First-principles data

compound	symmetry	functional	theoretical bandgap [eV]	experimental value
Ba2SrO3	Pnma	HSE06 hybrid DFT	3.6	-
half-Heusler HfRhAs	F-43m	HSE06 hybrid DFT	1.0	-
trigonal Pt3Cu2	P3m1, No. 156	r2SCAN meta-GGA	0.0	-
triclinic PtIn7V7O28(SO4)	P1, No. 1	r2SCANh	2.6	-
monoclinic NaLi3CaGd4Mg3Si4O16F8	C2, No. 5	HSE06 hybrid DFT	5.9	-
rhombohedral La2MgGeO6	R-3, No. 148	HSE06 hybrid DFT	6.1	-
triclinic GeSi38BC39As	P1, No. 1	HSE06 hybrid DFT	2.9	-
MgAlBO4	I-4	HSE06 hybrid DFT	7.0	-
orthorhombic SiC	Pbam, No. 55	r2SCAN meta-GGA	2.7	SiC (4H, P63mc): band gap = 3.26 eV (below 5 K)
rhombohedral La3Ni4O12	R-3c, No. 167	r2SCAN meta-GGA	0.0	-
cubic YbIr3B	Pm-3m, No. 221	r2SCAN meta-GGA	0.0	-
α-Mg2V2O7	P21/c	HSE06 hybrid DFT	4.9	-